r2SCAN run on NiZnS4 (space group No. 14) finished: volume = 16.1 Å³/atom